Simulation summary

[r2SCAN-D4/SMD//B3LYP-D4 with 12 explicit outer waters] loss of H⁺ from the neutral complex [Ru(C10H13N2O8)(H2O)] to give [Ru(C10H12N2O8)(H2O)]⁻ in water, ligand, in any protonation state: ethylenediaminetetraacetate (remark: the same calculation in ωB97M-V/SMD missed its lab check; the method's mean absolute error on like measurements is 2.6 log units; a structure keeps a stray imaginary mode): pKa value at 25 °C = -0.6
[r2SCAN ΔSCF on r2SCAN+rVV10 geometries] clean (111)-oriented Cu2O surface, C atom (in CH3; bonded to 3 H, and to O of the surface) of reacted AlMe2(OiPr) (split into C4H10AlO (on Cu and O) and CH3 (on O)), coverage 0.81 per nm² (remark: not checked against measurements; another termination may be more stable; the surface is metastable, as it has a lower form; includes a rearrangement of the slab; other products may be lower; less sure, as electrons probably drifted into a level that the hole pulls down): chemical shift of the carbon 1s binding energy relative to carbon bound to 3 H and Al in dimethylaluminium isopropoxide vapour = 1.84 eV, C 1s CLS, final-state part, vs. C bonded to 3 H and Al in AlMe2(OiPr)(g) = -1.12 eV
[DFT (PBEsol)] volume diffusion of molybdenum in iridium (remark: the same calculation in r2SCAN missed its lab check): Q (formation + migration) = 4.96 eV
[HSE06 hybrid DFT] near-interfacial H_i defect in the Al2O3-on-4H-SiC(0001) structure, 4.6 Å into the amorphous Al2O3 from interface 2, the C face, (000-1), of 4H-SiC against Al2O3, bonded to 1 O at charge +1, bonded to 1 O at charge -1, Fermi level at the VBM of 4H-SiC, against H2 molecules (remark: one site in one model; not converged with the cell's size; not checked against measurements): E_form(q = +1) = -0.57 eV
[RPBE on r2SCAN geometries] Sn atom inserted into amorphous Mo2C, relaxed from the largest voids, mean over sites (remark: the same calculation in r2SCAN missed its lab check; a learned potential made the glass; single hops understate the barrier to diffusion): smallest single-jump activation barrier = 1.88 eV, E_sol(TS) of the lowest-barrier hop, ref. bulk Sn = 4.13 eV
[DLPNO-CCSD(T)/CBS//B3LYP-D4 plus ωB97M-V/SMD solvation] HF2⁻ attack on Si(SiH3)3–Cl (molecular model of silicon after a halogen etch) in water with rupture of the Si–Cl bond, 3 further explicit waters, etchant at 1 mol/L, associative path (remark: this method missed its lab check): largest free energy barrier at 25 °C measured from the reactants or any preceding minimum = 25.0 kJ/mol, lg(k/s⁻¹) per bond from Eyring theory at 25 °C and c(etchant) = 1 mol/L = 8.4
[DD-PBE0 on HSE06 geometries] hexagonal gallium(III) nitride, Rh in an interstitial position, charge +1, spin 1, about C3v symmetry, nucleus: Rh with 6 N at 2.22 to 2.43 Å and 6 Ga at 2.29 to 2.61 Å, part of the defect and with the most spin: net unpaired spin inside the atomic Voronoi polyhedron = 1.375 electrons
[LAK on r2SCAN geometries] amorphous In-Ga oxide (In:Ga = 3:1), In atom (bonded to 5 O; 2.86 Å from the defect) at interstitial H (charge -1; as a hydroxyl; nearest metals Ga at 2.4 Å, In at 2.6 Å, In at 2.7 Å, In at 2.8 Å and In at 2.9 Å) (remark: such values missed their lab check, which had only other elements; a learned potential made the glass; metals trap two of the electrons, and in HSE06 such forms are almost never as stable as charge +1; includes a lasting rearrangement of the glass): ¹¹⁵In NMR quadrupolar coupling parameter C_Q = 382 MHz
[LAK on r2SCAN geometries] C-doped AlAs (F-43m, 3.4×10²⁰ cm⁻³, 1.56% of As sites substituted), periodic array of neutral dopants, at the undoped r2SCAN lattice, no spin-orbit coupling (remark: the same calculation in HSE06 missed its lab check): calculated doping-induced band gap change between the host-like band edges = -0.016 eV
[r2SCAN+rVV10] parallel-plate capacitor of wurtzite-type Al0.86Sc0.14N(0001) with both Al(111) plates grounded, 8 cation planes thick, ordered alloy with zigzag chains of the rarer cation, fcc Al strained to fit the film, abrupt single-domain model, at the interface that the polarization points toward (remark: not checked against measurements; an electrode reconstructed): d_int (last cation plane of the film to first plane of the electrode) = 2.64 Å, corrugation of the electrode plane nearest the film = 0.11 Å, areal charge density σ of the nearer electrode half from Bader analysis = -3.19 e/nm², avg. Bader charge, outermost film N = -2.33 e, z(outermost N) − z(outermost cations) in the film (z pointing outward) = -0.55 Å
[PBEsol ΔSCF on r2SCAN+rVV10 geometries] hydroxyl-covered anatase TiO2(001) with a terminal OH density of 4.7 × 10¹⁴ cm⁻², O atom (in ClMoO2; bonded to Mo; accepting an H bond from O) of the adsorbed product of the step O-H* + MoO2Cl2 → O-MoO2Cl* + HCl, coverage 0.78 per nm² (remark: not checked against measurements; the real surface's full reconstruction is left out; the product may have lower forms): chemical shift ΔEb of the oxygen 1s binding energy relative to oxygen bonded to molybdenum in MoO2Cl2 vapour = -1.73 eV
[r2SCAN+rVV10] Au_3/RuAl(110) (clean surface), unreacted with the surface (remark: this method missed its lab check; the program warned about an electronic state; the slab's magnetism may be an artefact): relative energy of the upright or heaped isomer with respect to the flat-lying isomer = 1.05 eV
[r2SCAN meta-GGA] rutile germanium oxide, substitutional Ag on the Ge site (remark: this charge state isn't settled): nearest-neighbor Ag-O distance (charge state +1) = 1.96 Å, off-center displacement of Ag (charge state +1) = 0.00 Å, nearest-neighbor Ag-O distance (charge state 0) = 1.96 Å, off-center displacement of Ag (charge state 0) = 0.00 Å, nearest-neighbor Ag-O distance (charge state -1) = 2.03 Å, off-center displacement of Ag (charge state -1) = 0.00 Å
[LAK on r2SCAN geometries] amorphous 1:3:6 indium-gallium-zinc oxide, Zn atom (bonded to 4 O at 1.94 to 2.04 Å) (the higher in coupling of 2 such), defect-free, quenched sample 6 (remark: such values missed their lab check; a learned potential made the glass): zinc-67 quadrupolar coupling C_Q = 18.1 MHz
[DFT (PBEsol)] GaAs(110), with one OH on each top Ga and one H on each top As, band of the Ga-O stretch of OH bonded to Ga (5 modes per cell) at the reacting site before the step O-H* + MoO2Cl2 → O-MoO2Cl* + HCl, 1.4 nm² cell (remark: not checked against measurements): IR band intensity per simulation cell (electric field along the surface normal) = 79 km/mol
[optB88-vdW//rev-vdW-DF2] reaction HCOOH* → HCO* + OH* on Rh(211) precovered with 1.7 (MeCp) per nm², 1.78 nm² cell (remark: the same calculation in rev-vdW-DF2 missed its lab check on clean surfaces' barriers; the layer has a lower arrangement that the search missed; any barrier to entering the layer is left out): saddle-point energy with respect to the gaseous reactant = -0.56 eV
[r2SCAN meta-GGA] amorphous 5:1:6 indium-gallium-zinc oxide, O atom (bonded to 1 In and 3 Zn; 3.16 Å from the defect) at an O vacancy holding two H (charge 0; as one H on metal and a hydroxyl; the missing O was bonded to 2 In and 1 Ga; nearest metals Ga at 1.9 Å, In at 2.3 Å, In at 2.5 Å, Zn at 3.2 Å and Zn at 3.8 Å) (remark: such values missed their lab check; a learned potential made the glass; it may ionize in a larger cell): ¹⁷O quadrupole coupling C_Q (eQV_zz/h) = -2.93 MHz, quadrupolar asymmetry = 0.29
[binary-encounter-Bethe (BEB) theory on G0W0 levels//ωB97X-D3(BJ)] gaseous B(NH3), name: ammineboron (remark: not checked against measurements): total cross section for ionization by electron impact at 50 eV = 6.60 Å², total cross section for ionization by electron impact at 70 eV = 6.58 Å², total cross section for ionization by electron impact at 100 eV = 6.12 Å², total cross section for ionization by electron impact at 200 eV = 4.60 Å², total cross section for ionization by electron impact at 500 eV = 2.61 Å², total cross section for ionization by electron impact at 1000 eV = 1.56 Å²
[DFT (PBEsol)] α-cristobalite SiO2(101) slab bearing 4.9 single silanols (≡Si-OH) per square nanometer of surface, band of the antisymmetric C-H stretch of CH3 bonded to N (the 2nd highest in wavenumber of 3 such; 3 modes per cell) at the reacting site after the step Hf-O-H* + SiH(NMe2)3 → Hf-O-SiH(NMe2)2* + HNMe2 (earlier: HfCl4 binds at O-H and loses Cl as HCl, then H2O replaces the grafted group's Cl with OH, releasing HCl (three times)), 1.6 nm² cell (remark: not checked against measurements; the product may have lower forms): IR band intensity per simulation cell (electric field along the surface normal) = 33 km/mol
[HSE06 on r2SCAN geometries] interstitial W in a-SiCN:H with 39 at.% H, mean over cells' lowest sites (remark: not checked against measurements; the glass is a bond-switching model): charge-state transition level (+1/+2) referenced to the VBM = 1.09 eV, charge-state transition level (0/+1) referenced to the VBM = 1.54 eV
[r2SCAN+rVV10//rev-vdW-DF2] reaction MoCp2Cl2(g) + 5/7 (CH3)3CNH2(g) → Mo(s) + 16/7 CpH(g) + 5/7 CH3CN(g) + 2 HCl(g) (remark: this method missed its lab check, putting depositions too far uphill): reaction energy without zero-point or thermal corrections = 3.94 eV, free energy of reaction, ΔGr, at 200 °C and a partial pressure of 1 bar for each gas = 1.02 eV, free energy of reaction, ΔGr, at 300 °C and a partial pressure of 1 bar for each gas = 0.50 eV, free energy of reaction, ΔGr, at 400 °C and a partial pressure of 1 bar for each gas = -0.01 eV
[rev-vdW-DF2] cyclo[CCCCHCH] adsorbed on Ru(10-15) precovered with 8.9 O per nm², 1.35 nm² cell (remark: this method missed its lab check on clean surfaces; the layer rearranges into a higher form than its reference, and a lower one may exist; the search may have missed a lower arrangement of the layer): formation energy relative to CH4(g) and H2(g) = 6.86 eV, coverage-induced change in adsorption energy from the clean surface (positive if weaker) = 1.48 eV
[PBEsol ΔSCF on r2SCAN geometries] monoclinic ZrO2(010) between TiN(001) electrodes with 5.5 more O per nm², O atom (bonded to 1 Ti at 1.92 Å and 2 Zr at 2.02 to 2.27 Å; 2.8 Å from the defect's centre; 2.1 Å into the monoclinic ZrO2(010) from the electrode's outer plane) at C on N's site (in the electrode's outer plane) in a stack (remark: atoms' shifts narrowly missed their lab check; one small model of the interface; the shift's zero is unsure by a few tenths of an eV): O 1s core-level shift relative to the mean binding energy 3 to 5.5 Å from the metal in defect-free monoclinic ZrO2(010) = -0.55 eV, frozen-orbital (initial-state) contribution to the O 1s BE shift relative to the mean line of defect-free monoclinic ZrO2(010) at 3–5.5 Å from the metal = -0.18 eV, final-state relaxation contribution to the O 1s binding energy shift relative to the average for atoms 3 to 5.5 Å from the metal in pristine monoclinic ZrO2(010) = -0.37 eV
[rev-vdW-DF2 on r2SCAN+rVV10 geometries] amorphous GeS2, one Xe atom, at one cell's lowest site, centred 3.71 Å from the nearest atom of the undisturbed glass, closest contact Xe to S 3.74 Å (remark: not checked against measurements; a learned potential made the glass): energy of solution from the gas phase (negative if energetically favourable) = -0.44 eV
[B2GP-PLYP-D3(BJ)//ωB97X-D3(BJ)] gas-phase ion-pair formation e⁻ + NbF4(NEtMe) → NbF3(NEtMe)⁺ + F⁻ + e⁻ (remark: not checked against measurements): minimum energy thermochemically required for the reaction at 0 K = 8.67 eV
[HSE06 on r2SCAN geometries] a-GaZnO (Ga:Zn = 2:1), O atom (bonded to 3 Ga and 1 Zn; 2.93 Å from the defect) at an O vacancy (charge +2; the missing O was bonded to 3 Ga; nearest metals Ga at 2.3 Å, Ga at 2.4 Å, Ga at 2.7 Å, Zn at 2.9 Å and Ga at 3.1 Å) (remark: such values missed their lab check; a learned potential made the glass; includes a lasting rearrangement of the glass): ¹⁷O quadrupole coupling C_Q (eQV_zz/h) = 4.61 MHz
[rev-vdW-DF2] adsorbed NH3 + adsorbed I → adsorbed NH2 + adsorbed HI on Si-terminated Mo5Si3(110) (remark: not checked against measurements): energy of reaction with all species adsorbed separately = 1.13 eV
[PBEsol on r2SCAN geometries] Ag atom occupying an Zr site in amorphous ZrB2, mean over sites (remark: not checked against measurements; a learned potential made the glass): E_sub (vs. bulk Ag and bulk Zr) = 3.08 eV
[PBE0-D3(BJ)//ωB97X-D3(BJ)] gas-phase dissociative electron attachment e⁻ + Si(GeH3)(NMe2)3 → Si(NMe2)3⁻ + GeH3 (remark: not checked against measurements): minimum energy thermochemically required for the reaction at 0 K = 2.23 eV
[DFT-LDA] polar orthorhombic (Pca21) Hf0.5Zr0.5O2 with Sn on 6.25% of the cation sites, (111) film at +2% biaxial strain, one quasi-random Hf15Zr15Sn2O64 cell, uniform polarization reversal through the tetragonal structure (remark: not checked against measurements): polarization switching barrier = 42.9 meV per formula unit, ΔE(reversed − initial), same dopant site occupancy = 3.3 meV per formula unit, spontaneous polarization Ps (half the switched charge along c) = 49.5 μC cm⁻²
[HSE06 hybrid DFT] ordinary Hf–O bond near the interface between the HfO2 film and the In-terminated InP(001) surface, 3.0 Å into the amorphous HfO2 from interface 1, the upper cation-terminated (001) face of InP against HfO2, total charge 0, reaction: Hf-O + H2 → Hf-H + H-O (remark: one path at one site in one model; the bonds that change differ from those named; may include a change elsewhere in the stack; not checked against measurements): initial-state energy on the reaction path, measured from the bare neutral site and isolated H2 = 0.46 eV, saddle-point energy relative to the neutral site and H2 at infinite separation = 0.98 eV, energy of the reaction-path end point relative to the neutral site and H2 at infinite separation = 0.36 eV
[HSE06 hybrid DFT] wurtzite ZnO (space group P63mc), Te on O's site, charge +1, spin 1/2, about C1 symmetry, nucleus: Zn with 3 O at 1.93 to 1.94 Å and 1 Te at 2.53 Å, 2.53 Å from the atom with the most spin (remark: the isotropic part lacks core polarization): smallest-magnitude principal value of the ⁶⁷Zn hyperfine tensor = -3.08 MHz, intermediate-magnitude principal value of the ⁶⁷Zn hyperfine tensor = -11.4 MHz, principal component of A(⁶⁷Zn) with the largest absolute value = -13.1 MHz